Simulation summary

According to BEEF-vdW on rev-vdW-DF2 geometries, an ordered monolayer of the thiol C6H5F9S (R-SH → RS* + ½ H2, R = 1H,1H,2H,2H-perfluorohexyl) on bare W(110) (2.36 molecules per nm², 1 per cell) (remark: not checked against measurements) has an energy change per molecule on reaction of the gas with the uncoated surface (negative if energy is released) of -2.58 eV and a surface work function prior to functionalisation of 5.06 eV.